DFT results

With HISS, we obtain for a Si dangling bond (backed by three Si, a centre of the Pb family) near the interface of SiO2 layer on Si0.75Ge0.25(110) strained to match silicon in-plane (0.9 Å into the Si0.75Ge0.25 from interface 1, total charge +1, reaction: Si-H + H in a bond of the channel → bare Si + H2) (remark: one path at one site in one model; the same calculation in HSE06 missed its lab check) a barrier for the forward reaction of 1.09 eV, a reverse energy barrier of 0.62 eV and an E_FS − E_IS of 0.46 eV.